DFT results

formula, space group, functional, atomic volume [Å3/atom]
CSi₃, P4̄m2, PET-MAD-S 1.6 (machine-learned potential), 14.5